DFT results

monoclinic Rb4U3O8(AsO4)2 [P21/m] by DFT (r2SCAN) → elastic constant (C11) 60.3 GPa, elastic constant (C12) 12.0 GPa, elastic constant (C13) 12.5 GPa, elastic constant (C22) 121 GPa, elastic constant (C23) 37.2 GPa, elastic constant (C33) 103 GPa
hexagonal LiSmGe [P-62m] by DFT (r2SCAN) → volume 21.6 Å³ per atom
orthorhombic Pd3Au [Pmmn] by DFT (r2SCAN) → states at Fermi level with spin-orbit coupling 1.27 per eV per atom
monoclinic Rb2LaUTe4 [P2/m] by r2SCAN+rVV10 → electron effective mass 0.54 electron masses
tetragonal Cu10Mn2Sb4S13 [I-42m] by DFT (r2SCAN) → sizes of spin moments (with spin-orbit coupling, Mn) 4.05 μB
hexagonal CaRh2In9 [P6/mmm] by DFT (r2SCAN) → width of hyperbolic range 0.00 eV, mean interband ε2 from 800 to 2500 nm 41
orthorhombic Zr3SiO [Cmcm] by DFT (r2SCAN) → field gradient Vzz (Si) 0.80 ×10²¹ V/m², field gradient's asymmetry (Si) 0.78, field gradient Vzz (O) 2.73 ×10²¹ V/m², field gradient's asymmetry (O) 0.05, quadrupole coupling size (O) 1.69 MHz, highest NQR line (O) 0.507 MHz
cubic holmia [Ia-3] by r2SCAN shifted to the HSE06 gap (remark: 4f levels left out) → refractive index at long wavelengths 1.89, electronic permittivity 3.59, refractive index at 589 nm 1.92, Abbe number 46, onset of direct absorption at 1 per μm 5.55 eV, calculated onset above band gap 0.02 eV; vs experimental value: refractive index 1.963 (C, at 589 nm); Ho2O3 (Ia-3): electronic permittivity 3.56 (optical region, evaporated thin film)
hexagonal Sc5Ru3 [P63/mcm] by DFT (r2SCAN) → absorption of a small sphere in water (400 to 700 nm) 11 μm²/μm³, absorption of a small sphere in water (700 to 1350 nm) 4.1 μm²/μm³
hexagonal ThIrGa [P-62m] by DFT (r2SCAN) → formation energy -0.98 eV per atom
Y2NiZn7 [P-4m2] by DFT (r2SCAN) → formation energy -0.33 eV per atom
orthorhombic YScGe2 [Pmc21] by DFT (r2SCAN) → field gradient Vzz (Y) -1.96 ×10²¹ V/m², field gradient's asymmetry (Y) 0.68, field gradient Vzz (Sc) 0.59 ×10²¹ V/m², field gradient's asymmetry (Sc) 0.60, quadrupole coupling size (Sc) 3.15 MHz, highest NQR line (Sc) 0.649 MHz